Computed values

SrPd4Au2 in I4/mmm
functional: r²SCAN
reflectance at a wavelength of 450 nm: 45 %
reflectance at a wavelength of 550 nm: 51 %
reflectance at a wavelength of 633 nm: 55 %
reflectance at a wavelength of 650 nm: 55 %

LiCa2YSe4 in P2/m
functional: r²SCAN
yttrium 4d occupation number per atom: 1.8
selenium 4p occupation number per atom: 5.2
occupied Se 4p band centre relative to the VBM: -1.76 eV

Ba4Bi3CuO12 in #139
functional: r2SCAN+U
5d-projected local density of states at the Fermi level per eV per barium atom: 0.001
6s-projected local density of states at the Fermi level per eV per bismuth atom: 0.074
6p-projected local density of states at the Fermi level per eV per bismuth atom: 0.012
3d-projected local density of states at the Fermi level per eV per copper atom: 0.27
2p-projected local density of states at the Fermi level per eV per oxygen atom: 0.047

MgSnTeO6 in #163
functional: r2SCAN + SOC
magnitude of the valence-band spin splitting: 0.00 meV
k-linear spin-splitting coefficient of the valence band: 0.00 eV Å
conduction-band spin splitting: 0.00 meV
CB spin-splitting coefficient α: 0.00 eV Å